DFT results

Q: What does RPBE with the computational hydrogen electrode give for the Rh/Ir(111) slab with an applied strain of −2%?
A: The η_ORR is 1.10 V.

Q: What does RPBE with the computational hydrogen electrode give for Rh₃Ag/Rh(111) (ε = +1.5%)?
A: The η_ORR is 1.27 V.

Task: estimate the RPBE with the computational hydrogen electrode result for the Pt/Pd(111) slab with an applied strain of +1%.
Answer: η_ORR 0.556 V

Q: What does RPBE with the computational hydrogen electrode give for Pd/Ir(111) at −1.3% strain?
A: The η_ORR is 0.631 V.